Calculated properties

At the r2SCAN+rVV10 level, a surface Ru atom (bonded to 9 Ru, and to O of the adsorbate; 0.1 Å above the adsorbate-free surface's top heavy atom; one of 2 alike) beside intact adsorbed MoO2Cl2 on uncovered (0001) face of ruthenium (adsorption density 0.99 nm⁻²) (remark: partly dissociated, with a bond stretched by over 18%; at best metastable, as a reacted form is lower) shows a minimum Ru–Ru bond length of 2.61 angstrom, a Ru-Ru bond length (max) of 2.81 angstrom and a surface–adsorbate Ru–O bond length of 2.08 angstrom.